Computed values

an O vacancy with added N near the interface of amorphous Al2O3 on amorphous InGaZnO4, 6.6 Å into the amorphous InGaZnO4 from interface 2 | HSE06 (remark: one site in one model; includes a wider rearrangement of the stack; not checked against measurements) | energy required to remove the N atom to a free neutral atom at fixed defect charge 0: 3.04 eV | dissociation energy for release of a free N atom, E_F = E_CBM of a-InGaZnO4: 4.65 eV